DFT results

With DFT (r2SCAN), we obtain for Zn2SrGe2 (No. 129) a lattice constant a of 4.362 Å, a lattice constant c of 10.62 Å, a density of 5.978 g/cm³, a mean distance to the nearest neighbour of 2.697 Å and a shortest distance between two atoms of 2.483 Å.
With r²SCAN+D3(BJ), we obtain for TiSTe (No. 10) a lattice constant a of 6.204 Å, a lattice constant b of 3.485 Å and a lattice constant c of 6.466 Å.
With DFT (r2SCAN), we obtain for Cu4LaAsP2 (No. 129) a lattice constant a of 5.880 Å and a lattice constant c of 7.386 Å.
Calculations on B substituting for C in Mn23C6 (Fm-3m) (1 in 6) with DFT (PBEsol) (remark: doubtful) yield a lattice constant a of 10.25 Å, a mean distance from the doped site to its 8 nearest neighbours of 2.077 Å and a change in volume per atom of 0.229 %.
With DFT (PBEsol), we obtain for a (010)-cut slab of Hf4O (thickness t ≈ 14 Å) a lattice constant a of 6.372 Å, a lattice constant b of 10.07 Å, a mean distance to the nearest neighbour of 2.211 Å and a height between the outermost atoms of 12.64 Å.
With DFT (r2SCAN), we obtain for N at the O position (N_O) in InBa3O (No. 221) (with 25% nitrogen) a lattice constant a of 5.523 Å, a mean distance from the doped site to its 6 nearest neighbours of 2.721 Å and a change in volume per atom of 1.038 %.
With DFT (PBEsol), we obtain for W at the Cr position (W_Cr) in MoTi2CrN4 (No. 156) (1/4 substitution) a lattice constant a of 2.810 Å, a lattice constant c of 10.86 Å, a mean distance from the doped site to its 6 nearest neighbours of 2.074 Å and a change in volume per atom of 1.536 %.
With DFT (r2SCAN), we obtain for Mn at the Ti position (Mn_Ti) in titanium diboride (No. 164) (1/18 substitution) a lattice constant a of 3.024 Å, a lattice constant c of 3.221 Å, a mean distance from the doped site to its 12 nearest neighbours of 2.377 Å and a change in volume per atom of -0.099 %.
Calculations on Nb at the Hf position (Nb_Hf) in AlInTiHf (No. 99) (1/8 substitution) with DFT (r2SCAN) yield a lattice constant a of 2.966 Å, a lattice constant c of 8.463 Å, a mean distance from the doped site to its 12 nearest neighbours of 2.994 Å and a change in volume per atom of -0.714 %.
Calculations on In (I4/mmm) with DFT (r2SCAN) (remark: doubtful: the k-mesh, or the interpolation on it, may be too coarse) yield a lattice constant a of 3.212 Å and a lattice constant c of 5.090 Å. In experiments on it, a = 3.25, c = 4.95 Å (A6, body-centred tetragonal cell).
With DFT (PBEsol), we obtain for Cu at the Pt position (Cu_Pt) (site 1 of 3) in SnAl3Pt4Y2 (No. 21) (1/12 substitution) a lattice constant a of 5.993 Å, a lattice constant b of 5.877 Å, a lattice constant c of 10.59 Å, a mean distance from the doped site to its 4 nearest neighbours of 2.443 Å and a change in volume per atom of 0.058 %.
Calculations on PdK2Te2 (No. 12) with DFT (r2SCAN) yield a lattice constant a of 8.897 Å, a lattice constant b of 10.29 Å and a lattice constant c of 4.018 Å.